Computed values

| Compound | Space group | Functional | Remark | Result | lab value |
|---|---|---|---|---|---|
| Cr1 F6 Mn1 Na1 | No. 150 | r2SCAN+U | - | largest atomic magnetic moment 4.27 μ_B; J$_s$ 0.83 T; energy advantage of parallel spin alignment over the best alternative arrangement 1 meV per magnetic atom | Cr1 F6 Mn1 Na1 (phase not stated): saturation moment per atom 0.67 μB (4.2 K) |
| Mo2 Ti3 Zr1 | No. 65 | r2SCAN | - | largest atomic magnetic moment 0.58 μ_B; J$_s$ 0.22 T; magnitude of the spin polarization at the Fermi level 20 %; energy advantage of parallel spin alignment over the best alternative arrangement 7 meV per magnetic atom | - |
| Cu1 Mn2 O6 Sr1 | No. 12 | PBE | - | largest atomic magnetic moment 2.37 μ_B; J$_s$ 0.00 T; energy advantage of parallel spin alignment over the best alternative arrangement -21 meV per magnetic atom | - |
| perovskite PbRuO$_3$ | No. 62 | r2SCAN | - | largest atomic magnetic moment 1.11 μ_B; J$_s$ 0.38 T; magnitude of the spin polarization at the Fermi level 97 %; energy advantage of parallel spin alignment over the best alternative arrangement 31 meV per magnetic atom | - |
| Ra3BaCo4O12 | Imm2 | r2SCAN+U | the magnetic order is undecided | largest atomic magnetic moment 0.98 μ_B; J$_s$ 0.00 T; energy advantage of parallel spin alignment over the best alternative arrangement 0.0 meV per magnetic atom | - |
| SrCrO2 | P4/mmm | HSE06 | - | largest atomic magnetic moment 2.85 μ_B; J$_s$ 0.00 T; energy advantage of parallel spin alignment over the best alternative arrangement -252 meV per magnetic atom | - |
| B1 Ni3 Pt1 | No. 221 | r2SCAN | - | largest atomic magnetic moment 0.23 μ_B; J$_s$ 0.18 T; magnitude of the spin polarization at the Fermi level 18 %; energy advantage of parallel spin alignment over the best alternative arrangement 2.1 meV per magnetic atom | - |
| Ag1 F6 Zr1 | No. 139 | r2SCAN | - | largest atomic magnetic moment 0.64 μ_B; J$_s$ 0.00 T; energy advantage of parallel spin alignment over the best alternative arrangement -11 meV per magnetic atom | - |
| VOF2 | P4mm | r2SCAN+rVV10 | - | largest atomic magnetic moment 0.72 μ_B; J$_s$ 0.00 T; energy advantage of parallel spin alignment over the best alternative arrangement -31 meV per magnetic atom | - |
| Cr1 F2 I2 Rb1 | No. 123 | r2SCAN+rVV10 | - | largest atomic magnetic moment 2.48 μ_B; J$_s$ 0.00 T; energy advantage of parallel spin alignment over the best alternative arrangement -27 meV per magnetic atom | - |
| Bi1 Cr1 Se3 | No. 62 | r2SCAN+rVV10 | the magnetic order is undecided | largest atomic magnetic moment 2.92 μ_B; J$_s$ 0.29 T; energy advantage of parallel spin alignment over the best alternative arrangement 1 meV per magnetic atom | - |
| Eu2 O7 P2 | No. 12 | r2SCAN+rVV10 | - | largest atomic magnetic moment 6.74 μ_B; J$_s$ 1.02 T; energy advantage of parallel spin alignment over the best alternative arrangement 1 meV per magnetic atom | - |
| potassium manganese chloride (KMnCl$_3$) | No. 62 | r2SCAN | - | largest atomic magnetic moment 4.41 μ_B; J$_s$ 0.00 T; energy advantage of parallel spin alignment over the best alternative arrangement -58 meV per magnetic atom | ordered moment 3.78 μB (β, for Mn, spiral magnetic structure) |
| Os2 U2 W1 | No. 63 | r2SCAN | - | largest atomic magnetic moment 0.82 μ_B; J$_s$ 0.00 T; magnitude of the spin polarization at the Fermi level 0.0 % | - |
| Ni1 O3 Rb3 | No. 38 | r2SCAN | - | largest atomic magnetic moment 1.68 μ_B; J$_s$ 0.00 T; energy advantage of parallel spin alignment over the best alternative arrangement -7 meV per magnetic atom | - |
| Al3 Fe1 Rh4 | No. 139 | r2SCAN | - | largest atomic magnetic moment 3.40 μ_B; J$_s$ 0.00 T; magnitude of the spin polarization at the Fermi level 0.0 %; energy advantage of parallel spin alignment over the best alternative arrangement -49 meV per magnetic atom | - |